Computed values

crystal & symmetry & case & functional & result \\
\hline
In3AlPAs3 & Pm & neutral Al interstitial, 32-atom cell, from the pure elements & r2SCAN+D3(BJ) & E_form 3.42 eV \\
FeCo₃ & R-3m & (11-20) slab, d_slab = 7.4 Å & HSE06 & total magnetic moment per atom 2.22 μ_B/atom \\